Calculated properties

Within r2SCAN meta-GGA, the (10-10) surface of Ba3Sc2Te2O12 [P-6m2] is found to have a surface energy of 0.8 J/m^2.
Within r2SCAN+U+rVV10, the (010) surface plane of copper(II) chromate (CuCrO4) [P-1] is found to have a VBM depth below vacuum of 7.8 eV.
Within r2SCAN meta-GGA, Zr16AsO31 [P1] is found to have a ρ of 5.73 g cm⁻³, an energy relative to competing phases of 112 meV atom⁻¹ and a cohesive energy of the solid of 7.33 eV atom⁻¹.
AgBeGaTe3 [Cm] was studied in HSE06 hybrid DFT, where its computed band gap equals 0.8 eV.
Within r2SCAN+rVV10, a neutral vacant iodine site in Rb4CaBiI3 [P4/nmm] is found to have a vacancy-induced change in total magnetic moment of 1 μB.
Within HSE06 hybrid DFT, Mg31Pd2Zr15O64 [Pm] is found to have a computed band gap of 2.3 eV.
A neutral vacant zinc site in PtZnAl4As4 [I-4] was studied in r2SCAN meta-GGA, where its vacancy-induced change in total magnetic moment equals 2 μB.
BaPaWN4 [P4/nmm] was studied in r2SCAN+rVV10, where its magnetic moment equals 0.0 Bohr magnetons per atom.
GaSn4I6Br3Cl4 [P-3] was studied in HSE06+D3, where its computed band gap equals 2.5 eV.
ordered Ba0.25Sr0.75Ag [Pm] was studied in r2SCAN meta-GGA, where its bulk modulus equals 29 GPa.
Within r2SCAN meta-GGA, NaLa10Ru6Rh4Si8O [Amm2] (nonmagnetic calculation) is found to have a formation energy of -1.0 eV atom⁻¹.
Within r2SCAN+D4, LiB24N24 [P2/m] is found to have a shear modulus of 98 GPa and an E-modulus of 239 GPa.